Simulation summary

Q: What does DFT-LDA give for the (10-10) facet of ordered Sn₀.₂₅Ge₀.₇₅ (P-3m1, No. 164) (film thickness: 3.6 Å, termination: H) (remark: doubtful: it includes the strain energy of another functional's geometry)?
A: The excess energy per unit surface area vs. the bulk and free H₂ molecules is 0.148 J m⁻².

Task: estimate the PBE+D3(BJ) result for MgZnAsCl (P3m1, No. 156).
Answer: unit-cell parameter a 4.144 Å, unit-cell parameter c 6.469 Å, calculated density 3.453 g/cm³, mean NN distance 2.465 Å and average interlayer spacing 6.469 Å

Q: What does r2SCAN meta-GGA give for N_O (next to 1 Mg and 4 Zn) in Mg₂ZnO₃ (P-3m1, No. 164) (doped with 16.7% nitrogen)?
A: The unit-cell parameter a is 3.448 Å, the unit-cell parameter c is 13.00 Å, the average distance from the dopant site to its 5 nearest neighbors is 2.088 Å and the ΔV/V (per-atom volumes) is 0.585 %.

Q: What does r2SCAN meta-GGA give for Cu7AuAg4Sn4 (P-43m)?
A: The mean density of states in a window of roughly ±0.4 eV centred on EF is 0.215 states/eV per atom.

Q: What does revPBE give for Mg₂AlNbO₆ (R3, No. 146) (remark: doubtful: it includes the strain energy of another functional's geometry)?
A: The ΔHf is -2.6 eV/atom.

Q: What does PBE+D3(BJ) give for Cl_S (site 3 of 6) in MoReS₃Se (Pm, No. 6) (doped with 16.7% chlorine)?
A: The mean density of states in a window of roughly ±0.4 eV centred on EF is 0.399 states/eV per atom.

Task: estimate the RPBE result for Pt₄NiPd₃Si₈ (Pm, No. 6).
Answer: mean density of states in a window of roughly ±0.4 eV centred on EF 0.287 states/eV per atom and mixing enthalpy with respect to Pm PtNiSi₂ and Pm PtPdSi₂ 2.016 meV per atom

Task: estimate the r2SCAN meta-GGA result for Mn_Cr in WCrSi₄ (C2/m, No. 12) (1-in-6 replacement).
Answer: mean density of states in a window of roughly ±0.4 eV centred on EF 0.135 states/eV per atom, spin polarization near EF 20.95 %, net magnetic moment of the simulation cell (spin only) 0.959 μ_B and largest on-site spin moment 1.149 μ_B

Q: What does PBE+D3(BJ) give for a neutral In-on-Te antisite in In3GaTeSe3 (P3m1) (32-atom cell)?
A: The average outward displacement of the defect's nearest neighbors is -0.080 Å and the maximum host-atom displacement is 0.089 Å.

Q: What does DFT (PBEsol) give for I_Se in Cd₂Hg₂SeTe₃ (P3m1, No. 156) (1-in-4 replacement) (remark: doubtful)?
A: The net magnetic moment of the simulation cell (spin only) is 0.463 μ_B and the largest on-site spin moment is 0.033 μ_B.

Task: estimate the DFT (PBE) result for the (100) facet of SrCa₅ (C2/m, No. 12) (6.5 Å thick film).
Answer: theoretical bandgap energy 0.0 eV

Q: What does SevenNet-0+D3(BJ) (machine-learned potential) give for MgZn₂O₃ (Cmc2₁, No. 36)?
A: The V/N is 12 Å3/atom.